Simulation summary

## aluminum monoxycarbide (110) (space group I-42d), 9.4 Å thick film
PBEsol results
ionization potential: 5.1 eV

## ZnNi<sub>4</sub>O<sub>8</sub> (space group R-3m), substitutional cobalt on the nickel site (Co<sub>Ni</sub>) (site 1 of 2), 1 out of 8
HISS results
remark: not the ground state
cell spin magnetic moment: 3 Bohr magnetons
maximum spin magnetic moment on a single atom: 1.754 Bohr magnetons

## V4Mo3 (space group R-3m), (0001) surface, 18.6 Å film
HSE06 results
remark: doubtful: it includes the strain energy of another functional's geometry
γ<sub>surf</sub>: 3.2 J/m2

## Co2PdNi (space group P-6m2), (11-20) surface, 7.7 Å film
LDA results
remark: doubtful: it includes the strain energy of another functional's geometry
γ<sub>surf</sub>: 2.4 J/m2

## Sn<sub>3</sub>HfO<sub>8</sub> (space group Immm), neutral vacant tin site (Va<sub>Sn</sub>) (site 2 of 2), supercell size: 24 atoms
PBEsol results
avg. 1NN radial relaxation around the defect (+ outward, − inward): 0.203 angstrom
maximum host-atom displacement: 0.665 angstrom

## Pd<sub>2</sub>Ca<sub>4</sub>N (space group I4/mmm), neutral oxygen interstitial (O<sub>i</sub>), 35 atoms per supercell, pure elements as reference
MACE-MPA-0 (machine-learned potential) results
energy of formation: -3.1 eV

## AuCu3-type uranium trialuminide (111), 4.9 Å thick film
MS-PBEl results
remark: not the ground state
vacuum work function: 3.5 eV

## SrN<sub>6</sub> (010) (space group Fddd), 5.7 Å thick film
r2SCAN results
electron affinity χ: 1.7 eV